Computed values

The reaction Zr(NMe2)2* + F* + Ga(NMe2)3(g) → Zr(NMe2)3* + GaF(NMe2)2(g) at a top Zr atom (originally bonded to 6 F) on β-ZrF4 (-111) facet (surface unit cell of 1.80 nm²) was studied in RPBE//r²SCAN+rVV10 (remark: not checked against measurements; a state may be metastable), where its reaction energy of the ligand's uptake equals 0.59 eV. Within harmonic transition-state theory on optB88-vdW//rev-vdW-DF2, the reaction Al(CH3)2Cl* → Al(CH3)2* + Cl* on Al/Sc-terminated Al3Sc(111) precovered with 5.2 I per nm² (1.16 nm² cell) (remark: the same calculation in rev-vdW-DF2 missed its lab check on clean surfaces' barriers; the saddle has no imaginary mode on a rigid slab; any barrier to entering the layer is left out; may be too fast, as any rise to the separated fragments isn't counted) is found to have a log10 of the reaction probability per collision from the gas (300 °C, if the layer doesn't block it) of -0.6. The reaction In-O + H2S → In-SH + H-O of one molecule with one In-O bond in amorphous phase of In2O3 (one typical site with d(In–O) = 2.1 Å, CN(attacked In) = 5 O, CN(leaving O) = 4 In, ∠In–O–In = 99°, 106° and 126° to this bond) was studied in r²SCAN on r²SCAN+rVV10 geometries (remark: the same calculation in r2SCAN+rVV10 missed its lab check on reaction energies; a learned potential made the glass; other bonds change too; the search is unsure in glasses with a metal; includes a lasting rearrangement of the glass), where its reaction energy (from the free gas and the empty glass, negative if favourable) equals 3.12 eV. a shorted capacitor of polar (Pca21) Hf0.5Zr0.5O2 (001) between Ti-ended TiN(111) electrodes (8 cation planes thick, ordered alloy, rock-salt TiN strained to fit the film, single domain, polarization counted from cubic fluorite, with Ga in place of all the outermost cations and 1/2 O removed for each outermost cation at its top interface, polarized toward the top interface) was studied in HSE06 band edges on the r²SCAN+rVV10 line-up (remark: this method missed its lab check; an interface reacted), where its electron barrier (interface that the polarization points away from) equals 1.43 eV, its electron barrier (interface that the polarization points toward) equals 2.02 eV, its hole barrier (interface that the polarization points away from) equals 4.35 eV and its hole barrier (interface that the polarization points toward) equals 3.75 eV. the aqueous cleavage of the Si-Si bond of Si(OH)3-SiH2PH2 (a cluster model of phosphorus-doped silicon) by OH⁻ (3 further explicit waters, etchant at 1 mol/L, associative path) was studied in ωB97M-V/C-PCM//B3LYP-D4 (remark: this method missed its lab check; in ωB97M-V/SMD it lies below a neighboring minimum, so is no barrier from that side), where its Gibbs energy of the second transition state relative to the separated reactants (Si-Si breaks, 25 °C) equals 3.1 kJ/mol. The H–Al complex (H_i–Al_La) in hexagonal lanthana (charge +1, C1 but nearly Cs symmetry, local vibrational mode: the 7th highest of 7, shared by the defect's Al and H) was studied in r²SCAN, where its share of the mode's kinetic energy (on the defect's H) equals 0.52, its share of the mode's kinetic energy (on an O 1.80 Å from the defect's Al) equals 0.23, its share of the mode's kinetic energy (on the defect's Al) equals 0.13, its share of the mode's kinetic energy (on an O 1.79 Å from the defect's Al, the higher in share of 2 such) equals 0.05, its share of the mode's kinetic energy (on an O 1.79 Å from the defect's Al, the lower in share of 2 such) equals 0.03 and its angle of the motion from the c axis (for the defect's H) equals 87 degrees. An O atom (bonded to 1 In and 2 Ga; 3.34 Å from the defect) at interstitial H (charge -1; as a hydroxyl; nearest metals Zn at 2.4 Å, Ga at 2.4 Å, Ga at 2.4 Å, Ga at 2.5 Å and Ga at 2.7 Å) in amorphous In-Ga-Zn oxide (In:Ga:Zn = 1:4:1) was studied in r²SCAN (remark: not checked against measurements; a learned potential made the glass; metals trap two of the electrons, and in HSE06 such forms are almost never as stable as charge +1; includes a lasting rearrangement of the glass; without the cell's charged background, about 0.2 eV higher per unit of positive charge; with the core hole its sign may differ), where its initial-state O 1s binding-energy shift (relative to its element's mean in the defect-free film) equals -0.13 eV and its initial-state O 1s binding-energy shift (relative to the same atom without the defect) equals -0.25 eV. Within PBEsol on r²SCAN geometries, Be diffusing by the vacancy mechanism in titanium disilicide [Fddd] (replacing silicon, with a silicon-site vacancy as its partner, axes labelled in order of increasing length a, b, c) (remark: not checked against measurements) is found to have a solute-vacancy binding energy (positive if they attract) of 0.01 eV. the reaction MoO2Br2* → MoO2Br* + Br* on Mo(110) precovered with 3.6 C2H5 per nm² (1.12 nm² cell) was studied in harmonic transition-state theory on optB88-vdW//rev-vdW-DF2 (remark: the same calculation in rev-vdW-DF2 missed its lab check on clean surfaces' barriers; the layer rearranges into a higher form than its reference, and a lower one may exist; the saddle has no imaginary mode on a rigid slab; may be too fast, as any rise to the separated fragments isn't counted), where its log10 of the forward rate constant in s⁻¹ (200 °C) equals 8.5, its log10 of the forward rate constant in s⁻¹ (300 °C) equals 9.2 and its log10 of the forward rate constant in s⁻¹ (400 °C) equals 9.8. Within TASK, interstitial H near the interface of orthorhombic Hf0.5Zr0.5O2(100) on amorphous Al2O3 (0.9 Å into the orthorhombic Hf0.5Zr0.5O2 from interface 2, bonded to 1 O at charge +1, bonded to 1 Al + 1 Hf + 1 Zr at charge -1) (remark: one site in one model; shallow levels aren't counted) is found to have a stable charge with the Fermi level at the VBM of orthorhombic Hf0.5Zr0.5O2 of 1 e and a stable charge with the Fermi level at the CBM of orthorhombic Hf0.5Zr0.5O2 of -1 e. One impact of a neutral 25 eV H atom on p(2×2) asymmetric-dimer model of clean Si(100) (target at 0 K, bombarded at normal incidence, line of incidence 1.79 Å from Si in the surface plane and 0.84 Å from Si 1.4 Å beneath it, depth zero at the highest host atom, negative on the vacuum side) was studied in r²SCAN molecular dynamics (remark: the pseudopotentials make the closest collision's repulsion too low; one trajectory, not a mean), where its depth of the projectile (at 60.9 fs) equals -2.28 Å. C2H4 adsorbed on Al-terminated D023-ZrAl3(110) was studied in detailed balance with unit sticking on rev-vdW-DF2 (remark: this method missed its lab check on binding energies), where its log10 of the desorption rate constant in s⁻¹ (200 °C) equals 6.1, its log10 of the desorption rate constant in s⁻¹ (300 °C) equals 7.9 and its log10 of the desorption rate constant in s⁻¹ (400 °C) equals 9.1. Within ωB97M-V//ωB97X-D3(BJ), the gas-phase dissociative electron attachment e⁻ + RhCp(vtms) → Rh(vtms)⁻ + Cp (vtms: vinyltrimethylsilane) (remark: not checked against measurements) is found to have a thermochemical threshold energy at 0 K of 2.88 eV. Within rev-vdW-DF2, an isolated titanium atom adsorbed on pristine monoclinic HfO2(-111) (no chemical reaction with the support) (remark: the same calculation in r2SCAN+rVV10 missed its lab check; rests on an intact structure that is metastable against reacting with the surface) is found to have a binding energy against the free atom (positive if bound) of 2.89 eV. bilayer ZnBr2 on HfSe2 (CdI2-type, parallel, AbC AbC) (atomic planes listed from the bottom, A/B/C for anions, layers strained to share one in-plane unit cell) was studied in HSE06 on r²SCAN+rVV10 geometries (remark: not checked against measurements), where its theoretical band gap equals 1.25 eV. Within HSE06 on r²SCAN geometries, a Zn atom (bonded to 4 O; 3.01 Å from the defect) at interstitial H (charge +1; as a hydroxyl; nearest metals Ga at 2.4 Å, Zn at 2.6 Å, Ga at 2.7 Å, Ga at 2.9 Å and Zn at 3.0 Å) in amorphous oxide with a metal composition of In:Ga:Zn = 1:3:2 (remark: such values missed their lab check; a learned potential made the glass) is found to have a quadrupole coupling C_Q of ⁶⁷Zn of 17.1 MHz. The vacancy–Al complex (VN–AlSi) in beta-silicon nitride (N site with 3 Si ligands, mean bond length 1.73 Å, net spin moment 0 μB when the charge is 0 and 1 μB when it is -1) was studied in r²SCAN (remark: this method missed its lab check), where its transition level above valence band (0/-1) equals 2.91 eV and its transition level below conduction band (0/-1) equals 2.08 eV. The Ta–Si complex (TaHf–SiHf) in HZO [Pc] (polar orthorhombic phase, Hf and Zr in alternate (001) planes, charge +1, C1 symmetry, local vibrational mode: the 2nd highest of 3, mostly of atoms other than the defect's Si) was studied in r²SCAN (remark: its lab check passed, but had no case like this), where its isotope shift of the harmonic wavenumber (³⁰Si in place of ²⁸Si at the defect's Si) equals -2.2 cm-1 and its isotope shift of the harmonic wavenumber (¹⁸O in place of ¹⁶O at an O 1.67 Å from the defect's Si) equals -29.4 cm-1. An O atom (bonded to 2 In and 1 Ga; 3.86 Å from the defect) at an O vacancy (charge +2; the missing O was bonded to 1 In and 3 Ga; nearest metals Ga at 2.2 Å, Ga at 2.3 Å, Ga at 2.3 Å, In at 2.7 Å and Ga at 3.0 Å) in amorphous indium-gallium oxide (1:1 In:Ga) was studied in LAK on r²SCAN geometries (remark: such values missed their lab check; a learned potential made the glass), where its quadrupole coupling C_Q of ¹⁷O equals 4.39 MHz. the bond scission step Si3H8* → SiH3SiH2SiH2* + H* on the Ni/Si-terminated (111) facet of NiSi at an initial coverage of 6.9 Cl* per nm² (1.16 nm² surface supercell) was studied in rev-vdW-DF2 (remark: this method missed its lab check on clean surfaces' barriers; the layer rearranges into a higher form than its reference, and a lower one may exist), where its reverse activation barrier from the separately adsorbed products equals 0.45 eV. Mo in an interstitial position (Mo_i) in argutite (germania) was studied in HSE06 (remark: a lower state may be missing; less sure for a partly filled d or f shell; the host's gap may be too narrow; this method missed its lab check), where its transition level above valence band (+5/+4) equals 1.21 eV and its transition level below conduction band (+5/+4) equals 2.56 eV. (001)-oriented polar orthorhombic ZrO2 (space group Pca2_1) between short-circuited (110)-oriented tungsten electrodes (8 cation planes thick, bcc W strained to fit the film, abrupt single-domain model, polarization counted from cubic fluorite, with 1/2 O added for each outermost cation at its top interface, polarized away from the top interface) was studied in PBEsol with a finer k-mesh on r²SCAN+rVV10 geometries (remark: the same calculation in HSE06 missed its lab check), where its electron barrier (interface that the polarization points away from) equals 1.26 eV, its electron barrier (interface that the polarization points toward) equals 1.64 eV, its hole barrier (interface that the polarization points away from) equals 2.58 eV and its hole barrier (interface that the polarization points toward) equals 2.20 eV. Within GGA-PBEsol, α-In2Se3-type AlInS2Se monolayer, atomic planes S/Al/Se/In/S from bottom to top (reversed form, fourfold metal above, in the cell of the polar form with fourfold metal below) (remark: not checked against measurements) is found to have a valence band maximum relative to the vacuum above of -5.474 eV and a conduction band minimum relative to the vacuum above of -4.084 eV. Within rev-vdW-DF2, IrF_ads → Ir_ads + F_ads on the (100) surface of iridium (remark: this method missed its lab check) is found to have an activation barrier from the adsorbed reactant of 1.42 eV.